bare Ru(0001), reaction Ti(NMe2)4 → C8H23N4Ti* + H* (by C-H scission; Ti(NMe2)4 = tetrakis(dimethylamido)titanium) at a full inhibitor layer of (dimethylamino)trimethylsilane (bound by SiMe3(NMe2) → SiC5H14N* + ½ H2; 1.9 per nm²), less one molecule per cell,, 1.57 nm² cell, gas at 10 Pa by transition-state theory on optB88-vdW//r2SCAN+rVV10 (remark: not checked against measurements; an unconfirmed saddle; the inhibitors move aside, over an unknown barrier; with estimated vibrations) => log k_b (base 10, backward reaction, s⁻¹) at 250 °C 4.2, log10 of the reactive sticking coefficient at 250 °C 0.0
α-cristobalite SiO2(101) with 4.9 single silanols per nm², C atom (in C9H17HfN2O3; bonded to H, O and 2 C; one of 2 alike) of the adsorbed product of the step O-Hf(C5H5)(NMe2)2* + O3 → O-Hf(NMe2)2(C5H5O3)* (earlier: HfCp(NMe2)3 binds at O-H and loses NMe2 as HNMe2), coverage 0.61 per nm² by HSE06 ΔSCF on r2SCAN+rVV10 geometries (remark: its lab check passed, but had no case like this; the product may have lower forms) => C 1s XPS peak position on a binding-energy scale zeroed at the adsorbate-free surface's vacuum level and calibrated with one measured line 291.70 eV
surface-bound CH3N on aluminum-terminated Al3Ta(110) by rev-vdW-DF2 => q_ads (Bader) -1.53 e, ΔΦ_ads at an area of 1.4 nm² per adsorbate -0.14 eV, highest adsorbate normal-mode frequency (harmonic approximation) 2942 cm^-1
AlN(10-10), with one F on each top Al and one H on each top N, etch step *NH + HBr(g) → Br (on 1 Al) + *NH-H (HBr splitting its H-Br bond), 0.93 nm² cell by HSE06-D3(BJ)//r2SCAN+rVV10 (remark: not checked against measurements) => adsorption energy of the pre-reaction complex (negative if exothermic) -0.46 eV, reaction energy ΔE_r (product relative to isolated reactants) 1.57 eV
hydroxylated (-111) surface of monoclinic HfO2 with terminal and bridging OH coverages of 2.3 and 2.3 nm⁻², respectively, reaction Hf(NMe2)4 → HfC6H18N3* + C2H6N(H)* (in which the surface's O-H bond parts, with what it took from the surface in brackets; Hf(NMe2)4 = tetrakis(dimethylamido)hafnium), 1.31 nm² cell by r2SCAN+rVV10 (remark: not checked against measurements) => ΔE_r for forming the adsorbed products from the non-interacting reactants, with the surface annealed -4.97 eV
Nb grown pseudomorphically on Al(100) by PBEsol (remark: the same calculation in r2SCAN+rVV10 missed its lab check on wetting; the program warned about an electronic state) => first-layer binding energy per atom with respect to isolated gas-phase atoms (positive if bound) 7.15 eV
Sc2Pd (space group Fd-3m), r2SCAN structure by r²SCAN (remark: it has a gap, or nearly one, in some functional, so may be no metal) => ballistic conductance per unit area across the (001) plane 0.118 ×10¹⁵ S/m², ballistic conductance per unit area across the (110) plane 0.117 ×10¹⁵ S/m², ballistic conductance per unit area across the (111) plane 0.119 ×10¹⁵ S/m²
free pair of neutral phosphorus and zirconium atoms, lowest electronic state found, positive if the Zr end is positive by scalar-relativistic r2SCAN => dipole moment at a separation of 1.1 Å 1.79 D, dipole moment at a separation of 1.2 Å 2.05 D, dipole moment at a separation of 1.3 Å 2.10 D, dipole moment at a separation of 1.4 Å -0.56 D, dipole moment at a separation of 1.5 Å 0.48 D, dipole moment at a separation of 1.6 Å 1.66 D
dissociative electron capture by gaseous IrF(CO)2 to give Ir(CO)2 + F⁻ by CCSD(T)//ωB97X-D3(BJ) (remark: not checked against measurements) => thermodynamic threshold energy at 0 K 1.38 eV
aqueous conversion of [Ce(HO2)(H2O)6]²⁺ (distorted square antiprismatic, doublet, ligand bound by 1 O and 1 OH, protonated at coordinated O) to [Ce(HO2)(H2O)7]²⁺ (capped square antiprismatic, doublet, ligand bound by 1 O and 1 OH, protonated at coordinated O), balanced by liquid water; ligand, in any protonation state: peroxide by ωB97M-V/SMD//B3LYP-D4 with no outer waters (remark: not checked against measurements) => ΔG° at 25 °C -3.0 kJ mol⁻¹
a free-standing (001) film of 6 cation layers cut from polar orthorhombic (Pca21) ZrO2, polar axis c, 1×2 cell, with 2 × (OH⁻ added on the positive face and H⁺ added on the negative face), doped with 1 Ge for Zr per 53 Å² cell, dopants in the middle layers by PBEsol on r2SCAN+rVV10 geometries (remark: not checked against measurements) => E_sol (from rutile GeO2, releasing m-ZrO2) 0.668 eV per Ge
hydroxylated monoclinic ZrO2(-111) with 4.5 bridging OH nm⁻², reaction O-H* + Ru(tmm)(CO)3 → O-Ru(CO)3(tmm·H)* (Ru(tmm)(CO)3 = tricarbonyl(trimethylenemethane)ruthenium) at a full inhibitor layer of butanal (bound by butanal + H* → C4H9O*; 3.0 per nm²), 1.33 nm² cell, gas at 10 Pa by transition-state theory on HSE06-D3(BJ)//r2SCAN+rVV10 (remark: not checked against measurements; from a constrained structure, not a true saddle; the true top may be higher; with estimated vibrations) => lg(k/s⁻¹) for the reaction starting from the adsorbed state, 250 °C -2.5
vacancy-compensated Ca-doped Pca2₁ HfO2, Ca on 3.12% of cation sites and vacancies on 1.56% of O sites, clamped to the polar phase's (111) plane at -3% biaxial strain, in its own lowest orientation, one quasi-random Hf31CaO63 cell by PBEsol (remark: not checked against measurements) => total energy difference with respect to the Pca2_1 ferroelectric film -0.5 meV per formula unit
free pair of neutral bromine and ruthenium atoms, lowest electronic state found, head-on collision, by centre-of-mass energy by scalar-relativistic Hartree-Fock (remark: not checked against measurements) => r_min(E = 1 eV) 1.942 Å, r_min(E = 3 eV) 1.838 Å, r_min(E = 10 eV) 1.643 Å, r_min(E = 30 eV) 1.411 Å, r_min(E = 100 eV) 1.135 Å, r_min(E = 300 eV) 0.894 Å
amorphous In-Ga-Zn oxide (In:Ga:Zn = 1:3:6), H atom (neighbours Ga at 1.55 Å (which has 3 O); nearest O at 2.50 and 2.67 Å) at an O vacancy holding one H (charge +1; as H on metal; the missing O was bonded to 2 Ga and 1 Zn; nearest metals Ga at 1.8 Å, Zn at 2.3 Å, Ga at 2.3 Å, Zn at 3.1 Å and Ga at 3.1 Å) by r²SCAN (remark: such values missed their lab check, which had only other elements; a learned potential made the glass) => ²H NMR quadrupolar coupling parameter C_Q 0.088 MHz, asymmetry parameter η of the electric field gradient tensor 0.03
Ru(0001) (bare) vs. AlN(0001) (top Al sites: 3/4 NH2, 1/4 NH3), initial uptake of bis(ethylcyclopentadienyl)ruthenium after the inhibitor acetylacetone (enol) (100 Pa; a layer with a one-molecule gap in each cell wherever it stays), precursor at 10 Pa by transition-state theory on rev-vdW-DF2//r2SCAN+rVV10 (no better than guessing on published processes) (remark: this method missed its lab check on sticking probabilities; first steps on ideal surfaces, not a film's selectivity; this approach missed its lab check on selectivity; uptake on AlN may be too low; uptake on Ru(0001) may be too high) => log10 of the uptake selectivity for Ru(0001) over AlN (ratio of rates) at 150 °C 35.7, log10 of the uptake selectivity for Ru(0001) over AlN (ratio of rates) at 250 °C 28.7, log10 of the uptake selectivity for Ru(0001) over AlN (ratio of rates) at 350 °C 23.9
Al (space group Fm-3m), Nb_Al defect by PBEsol + defect scattering theory => residual resistivity increase per at.% of defects, dilute limit 7.25 μΩ cm per at.%
tetragonal (P42/nmc) Hf0.5Zr0.5O2 with Sc on 6.25% of the cation sites, compensating vacancies on 1.56% of the O sites and uncompensated vacancies on 3.12% of the O sites, stress-free, one quasi-random Hf15Zr15Sc2O61 cell by r2SCAN+rVV10 => volume per cation 33.07 Å³
Hf2Si (space group I4/mcm), V_Hf defect by RPBE + dilute-defect thermodynamics (remark: not checked against measurements) => effective E_f of the defect in stoichiometric material at low T 3.61 eV
(2×1)-reconstructed Si(100) surface with each dimer capped by one OH and one H and all OH on the same side of the row, band of the bend of OH bonded to Si (one mode per cell) at the reacting site after the step O-H* + MoO2Cl2 → O-MoO2Cl* + HCl, 1.2 nm² cell by r2SCAN+rVV10 (remark: the product may have lower forms) => relative weight of the specified vibration in the band 60 %
otherwise H-covered Ge(001)-2×1, reaction SiH3Cl(g) → SiH3* + Cl* (dissociative adsorption) at the two atoms of one dimer (bare Ge and bare Ge), 2.56 nm² cell by HSE06-D3(BJ)//r2SCAN+rVV10 (remark: r2SCAN+rVV10 missed its lab check on barriers) => activation barrier relative to the adsorbed state 0.38 eV, apparent activation energy (TS relative to the separated reactants) -0.10 eV, reverse activation barrier E_a(rev) 1.65 eV, overall energy barrier (largest rise from any state to a later one) 0.38 eV
SiO2/Si(001) stack compressed biaxially by 1.5%, mean line of the regular O atoms inside the amorphous SiO2 in a stack by r2SCAN ΔSCF on HSE06 geometries (remark: one small model of the interface) => O 1s binding energy relative to the Si valence band maximum, calibrated to one experimental peak 532.74 eV
elementary reaction Ta(CH3O)2(NH)* + H* → Ta(CH3O)(NH)* + CH3OH* on ε-TaN(10-11) with N termination by rev-vdW-DF2 (remark: the saddle is only one stage's, and another may be higher; DFT didn't follow the whole path) => tantalum-oxygen distance in the activated complex (bond being broken) 3.22 Å, forming O-H bond distance at the TS 1.01 Å, transition-state imaginary-mode wavenumber with immobile slab atoms, sign dropped 92 cm^-1, transition-state net Bader charge of the adsorbate 0.27 e, ZPE correction to the forward barrier 0.03 eV
dissociation of adsorbed CH3CHNH into adsorbed CH3CNH and H on Rh(111) by rev-vdW-DF2 => carbon-hydrogen distance in the activated complex (bond being broken) 1.40 Å, transition-state imaginary-mode wavenumber with immobile slab atoms, sign dropped 494 cm^-1, transition-state net Bader charge of the adsorbate -0.22 e, ZPE correction to the forward barrier -0.12 eV
the aqueous equilibrium [Ga(H2O)6]³⁺ + C3H3NS ⇌ [Ga(C3H3NS)(H2O)5]³⁺ + H2O, ligand, in any protonation state: thiazole by r2SCAN-D4/SMD//B3LYP-D4 with 12 explicit outer waters (remark: the same calculation in ωB97M-V/SMD missed its lab check; the method's mean absolute error on like measurements is 1.9 log units) => log10 K_assoc at T = 25 °C 5.6
dissociative ionization of gaseous Ge(NH2)4 to Ge(NH2)3⁺ + NH2 + 2e⁻ by electron impact by r2SCAN-D4//ωB97X-D3(BJ) (remark: not checked against measurements) => thermodynamic threshold energy at 0 K 9.66 eV
interstitial hydrogen in amorphous indium zinc oxide (In:Zn = 1:1), 162-atom sample no. 7 by HSE06 + transition-state theory with r2SCAN prefactors (remark: a learned potential made the glass; the activation energy is too high, to judge by measurements) => log10 of the defect diffusion coefficient in cm²/s for charge state +1 at 100 °C -16.8, log10 of the defect diffusion coefficient in cm²/s for charge state +1 at 200 °C -13.6, log10 of the defect diffusion coefficient in cm²/s for charge state +1 at 300 °C -11.5, log10 of the defect diffusion coefficient in cm²/s for charge state +1 at 400 °C -10.0
single Ru adatom on the Ta(110) surface whose outermost layer is one-quarter Pt by PBEsol (remark: the same calculation in r2SCAN+rVV10 missed its lab check on metal adatoms; the added element's arrangement is assumed) => adsorption energy referenced to the isolated gas-phase atom (negative if bound) -7.197 eV
one boron atom on defect-free free-standing hexagonal bilayer SiO2 by r2SCAN+rVV10 => zero-point correction to the barrier to pass through the sheet from where it lands 0.00 eV
bare, unpassivated (100) TiN, surface Ti atom (bonded to 5 N, and to Cl of the adsorbate; 0.1 Å above the adsorbate-free surface's top heavy atom; one of 2 alike) beside the adsorbed product of the step HfCl3* → HfCl2* + Cl* (earlier: HfCl4 dissociates at its bond to Cl), coverage 0.86 per nm² by r2SCAN+rVV10 (remark: the product may have lower forms) => length of the shortest titanium–nitrogen bond 2.10 Å, longest Ti–N bond 2.22 Å, titanium–chlorine bond distance to the adsorbate 2.31 Å
gas-phase reaction V(NHMe)4 → VH(NHMe)3 + HN=CH2 by transition-state theory on r2SCAN-D4//PBE0-D3(BJ) (remark: not checked against measurements; the saddle lies below the separated products) => log10 k_uni (s⁻¹) in the high-pressure limit at 200 °C -8.0, log10 k_uni (s⁻¹) in the high-pressure limit at 300 °C -4.2, log10 k_uni (s⁻¹) in the high-pressure limit at 400 °C -1.5
gas-phase dissociative ionization e⁻ + AlMe2(OtBu) → AlMe2 + OtBu⁺ (rearranged) + 2 e⁻ by ωB97M-V//ωB97X-D3(BJ) (remark: not checked against measurements) => thermodynamic threshold energy at 0 K 10.98 eV